Computed values

compound & symmetry & method & result \\
\hline
monoclinic thallium cadmium uranium bromide (Tl2CdUBr8) & #10 & r²SCAN+U & mean Bader basin volume (Tl) 33.6 Å³; mean Bader basin volume (Cd) 19.0 Å³; mean Bader basin volume (U) 20.4 Å³; mean Bader basin volume (Br) 40.8 Å³ \\
monoclinic K2MoO3(C2O4)·H2O & #14 & r²SCAN+U+rVV10 & mean Bader basin volume (K) 19.2 Å³; mean Bader basin volume (Mo) 9.0 Å³; mean Bader basin volume (H) 2.2 Å³; mean Bader basin volume (C) 5.3 Å³; mean Bader basin volume (O) 16.8 Å³ \\
orthorhombic strontium tin selenide (SrSn2Se4) & #63 & r²SCAN+rVV10 & mean Bader basin volume (Sr) 20.0 Å³; mean Bader basin volume (Sn) 19.6 Å³; mean Bader basin volume (Se) 32.4 Å³ \\
monoclinic palladium tin silicide (Pd8SnSi2) & #12 & r2SCAN meta-GGA & mean Bader basin volume (Pd) 16.3 Å³; mean Bader basin volume (Sn) 17.1 Å³; mean Bader basin volume (Si) 9.9 Å³ \\
tetragonal intermetallic Ba2LaPd & #129 & r2SCAN meta-GGA & mean Bader basin volume (Ba) 60.6 Å³; mean Bader basin volume (La) 28.7 Å³; mean Bader basin volume (Pd) 35.8 Å³ \\
Ce2S3F & Ibam & r2SCAN meta-GGA & mean Bader basin volume (Ce) 18.9 Å³; mean Bader basin volume (S) 28.8 Å³; mean Bader basin volume (F) 17.6 Å³ \\
triclinic Ag3CoCl2F6 & #2 & r²SCAN+U & mean Bader basin volume (Ag) 16.9 Å³; mean Bader basin volume (Co) 7.5 Å³; mean Bader basin volume (Cl) 23.9 Å³; mean Bader basin volume (F) 13.9 Å³ \\
monoclinic barium lanthanum manganese nitride (BaLaMnN4) & #11 & r2SCAN meta-GGA & mean Bader basin volume (Ba) 25.6 Å³; mean Bader basin volume (La) 19.0 Å³; mean Bader basin volume (Mn) 7.4 Å³; mean Bader basin volume (N) 16.5 Å³ \\
orthorhombic intermetallic Ba2Au5Al5 & #38 & r2SCAN meta-GGA & mean Bader basin volume (Ba) 26.4 Å³; mean Bader basin volume (Au) 31.2 Å³; mean Bader basin volume (Al) 9.7 Å³ \\
hexagonal intermetallic Sc2Fe3Co & #194 & r2SCAN meta-GGA & mean Bader basin volume (Sc) 11.1 Å³; mean Bader basin volume (Fe) 16.1 Å³; mean Bader basin volume (Co) 16.7 Å³ \\
triclinic C11H18Cl3N2NbO2 & #2 & r²SCAN+rVV10 & mean Bader basin volume (N) 12.2 Å³; mean Bader basin volume (H) 6.4 Å³; mean Bader basin volume (Nb) 11.3 Å³; mean Bader basin volume (C) 9.8 Å³; mean Bader basin volume (O) 11.1 Å³; mean Bader basin volume (Cl) 31.8 Å³ \\
AgTiWO6 & C2/c & r2SCAN meta-GGA & mean Bader basin volume (Ag) 15.4 Å³; mean Bader basin volume (Ti) 6.8 Å³; mean Bader basin volume (W) 8.7 Å³; mean Bader basin volume (O) 12.9 Å³ \\
K2BaYF8 & I-4m2 & r2SCAN meta-GGA & mean Bader basin volume (K) 18.8 Å³; mean Bader basin volume (Ba) 24.2 Å³; mean Bader basin volume (Y) 12.0 Å³; mean Bader basin volume (F) 16.1 Å³ \\
monoclinic nickel germanide (Ni7Ge8) & #10 & r2SCAN meta-GGA & mean Bader basin volume (Ni) 11.6 Å³; mean Bader basin volume (Ge) 15.4 Å³ \\
YF3 & Pm-3m & r2SCAN meta-GGA & mean Bader basin volume (Y) 12.6 Å³; mean Bader basin volume (F) 18.5 Å³ \\
tetragonal GdOI & #129 & r²SCAN+rVV10 & mean Bader basin volume (Gd) 15.8 Å³; mean Bader basin volume (O) 12.6 Å³; mean Bader basin volume (I) 43.7 Å³ \\
cubic intermetallic Ti6PdIn & #200 & r2SCAN meta-GGA & mean Bader basin volume (Ti) 13.8 Å³; mean Bader basin volume (Pd) 26.5 Å³; mean Bader basin volume (In) 26.5 Å³ \\
rhombohedral antimony(III) sulfide & #166 & r²SCAN+rVV10 & mean Bader basin volume (Sb) 20.4 Å³; mean Bader basin volume (S) 27.0 Å³ \\
tetragonal tantalum aluminum germanide (Ta4AlGe) & #124 & r2SCAN meta-GGA & mean Bader basin volume (Ta) 17.6 Å³; mean Bader basin volume (Al) 13.7 Å³; mean Bader basin volume (Ge) 17.1 Å³ \\
orthorhombic lanthanum titanium trioxide & #62 & r²SCAN+U & mean Bader basin volume (La) 17.6 Å³; mean Bader basin volume (Ti) 7.8 Å³; mean Bader basin volume (O) 12.6 Å³ \\
double perovskite Cs2NaBiF6 & - & r2SCAN meta-GGA & mean Bader basin volume (Cs) 33.6 Å³; mean Bader basin volume (Na) 8.1 Å³; mean Bader basin volume (Bi) 16.8 Å³; mean Bader basin volume (F) 16.6 Å³ \\
tetragonal hafnium manganese antimonide (Hf4MnSb2) & #140 & r2SCAN meta-GGA & mean Bader basin volume (Hf) 16.8 Å³; mean Bader basin volume (Mn) 18.2 Å³; mean Bader basin volume (Sb) 34.9 Å³ \\
monoclinic sodium thallium nickel oxide (Na3Tl2NiO6) & #12 & r²SCAN+U & mean Bader basin volume (Na) 8.0 Å³; mean Bader basin volume (Tl) 15.8 Å³; mean Bader basin volume (Ni) 8.1 Å³; mean Bader basin volume (O) 13.9 Å³ \\
Pt9Sn2Ge & P4/mmm & r2SCAN meta-GGA & mean Bader basin volume (Pt) 16.9 Å³; mean Bader basin volume (Sn) 13.5 Å³; mean Bader basin volume (Ge) 12.1 Å³ \\